First-principles data

Ni substituting for Ru at the Σ9 (221)[1-10] symmetric tilt grain boundary in CsCl-type RuAl, 1.25 solute atoms per nm²; RPBE (remark: not checked against measurements; the solute's site lies off the boundary plane); E_seg at the most stable site vs. the same site type in bulk RuAl (negative if bound) -0.01 eV